HgZnSeTe [R3m] was studied in r²SCAN, where its softest optical mode frequency at q = 0 (negative if unstable) equals 28.76 cm-1.